DFT results

optB88-vdW run on PbMgBa (space group P4/nmm) finished: density of states within about 0.4 eV of the Fermi energy = 0.254 states/eV per atom
OFR2 run on ScYSe2 (space group R-3m), Te dopant on a Se site (TeSe), 1/14 substitution finished: density of states within about 0.4 eV of the Fermi energy = 0.575 states/eV per atom
r2SCAN run on Fe4EuCaSi4 (space group Cmmm) (remark: doubtful: it relaxed to a cell whose proportions differ from the given one's by over 8%) finished: density of states within about 0.4 eV of the Fermi energy = 0.949 states/eV per atom, near-E_F spin polarization = 47.65 %, isotropic shear modulus μ (Hill approximation) = 56.21 GPa, Hill-averaged Young's modulus = 142.1 GPa, Γ-point frequency of the computational cell's topmost phonon branch = 362.4 1/cm, maximum atom-resolved spin moment = 6.652 μB
HSE06 run on In2Pt3 (space group P6_3/mmc), Sr dopant on an In site (SrIn) (site 1 of 3), 1/16 substitution finished: density of states within about 0.4 eV of the Fermi energy = 0.185 states/eV per atom